crystal & symmetry & system & theory & result \\
\hline
In2Al2N3P & Cm & +1.5% [001] uniaxial strain & DFT-r2SCAN & longest distance from P to its first shell of neighbours 2.415 Å; mean transverse strain -0.415 % \\
Ga2BN2P & Imm2 & +2% uniaxial strain along [001] & DFT-r2SCAN & longest distance from P to its first shell of neighbours 1.995 Å; mean transverse strain -0.548 % \\
Cd3In2GaP3Se3 & Cm & -0.8% biaxial strain in the (010) plane & DFT-HSE06 & longest distance from P to its first shell of neighbours 2.573 Å; strain normal to the (010) plane 0.624 % \\
Ge4RuP4 & P1 & +3% biaxial strain in the (001) plane & DFT-HSE06 & longest distance from P to its first shell of neighbours 2.439 Å; strain normal to the (001) plane -1.812 % \\
InAl3P2As2 & Amm2 & +1.2% uniaxial strain along [100] & DFT-r2SCAN & longest distance from P to its first shell of neighbours 2.539 Å; mean transverse strain -0.303 % \\
Zn2Si2PAs3 & C2 & under biaxial strain of +2% in the (001) plane & DFT-r2SCAN & longest distance from P to its first shell of neighbours 2.387 Å; strain normal to the (001) plane -1.313 % \\
Ga2Al3P4As & Imm2 & at 4 GPa & DFT-HSE06 & longest distance from P to its first shell of neighbours 2.345 Å; change in volume -4.151 % \\
Al4P3Sb & Amm2 & - & DFT-r2SCAN & longest distance from P to its first shell of neighbours 2.451 Å \\
In5P4Sb & Cm & +2% [100] uniaxial strain & DFT-r2SCAN & longest distance from P to its first shell of neighbours 2.608 Å; mean transverse strain -0.460 % \\
TaNbAsP & Pc & under biaxial strain of +1% in the (010) plane & DFT-r2SCAN & longest distance from P to its first shell of neighbours 2.631 Å; strain normal to the (010) plane -0.428 % \\
KRbMg3GeP4 & P2 & +1.2% [001] uniaxial strain & DFT-HSE06 & longest distance from P to its first shell of neighbours 2.673 Å; mean transverse strain -0.304 % \\
Cs2KRbAu2P2 & Pm & 8 GPa & DFT-HSE06 & longest distance from P to its first shell of neighbours 2.380 Å; change in volume -20.85 % \\
Zr4P2Se3S & Pm & -1.5% [100] uniaxial strain & r²SCAN+D3(BJ) & longest distance from P to its first shell of neighbours 2.646 Å; mean transverse strain 0.340 % \\
Ba2Zn4Bi3P & C222 & +3% biaxial strain in the (001) plane & DFT-r2SCAN & longest distance from P to its first shell of neighbours 2.629 Å; strain normal to the (001) plane -2.455 % \\
Al2NP & Cm & -2% [100] uniaxial strain & DFT-r2SCAN & longest distance from P to its first shell of neighbours 2.353 Å; mean transverse strain 0.443 % \\
alpha-tungsten diphosphide & - & +3% [100] uniaxial strain & DFT-r2SCAN & longest distance from P to its first shell of neighbours 2.784 Å; mean transverse strain -0.561 % \\
La6As3P & Cm & +1.5% [100] uniaxial strain & DFT-r2SCAN & longest distance from P to its first shell of neighbours 3.054 Å \\
Ta2NbAsP2 & Amm2 & -2% uniaxial strain along [001] & DFT-r2SCAN & longest distance from P to its first shell of neighbours 2.547 Å; mean transverse strain 0.537 % \\
Ga5P3As2 & Cm & 1 GPa & DFT-PBEsol & longest distance from P to its first shell of neighbours 2.360 Å; change in volume -1.224 % \\
silicon phosphide & C2/m & +3% [010] uniaxial strain & r²SCAN+D3(BJ) & longest distance from P to its first shell of neighbours 2.297 Å; mean transverse strain -1.007 % \\
InAl2NP2 & Imm2 & under biaxial strain of +1.5% in the (001) plane & DFT-r2SCAN & longest distance from P to its first shell of neighbours 2.540 Å; strain normal to the (001) plane -1.719 % \\
cobalt phosphosulfide & Pmn2_1 & - & DFT-HSE06 & longest distance from P to its first shell of neighbours 2.228 Å \\
Al2PAs & Pmc21 & - & DFT-r2SCAN & longest distance from P to its first shell of neighbours 2.383 Å \\
GaAl3N3P & Cm & under biaxial strain of +1.5% in the (010) plane & DFT-r2SCAN & longest distance from P to its first shell of neighbours 2.263 Å; strain normal to the (010) plane -0.853 % \\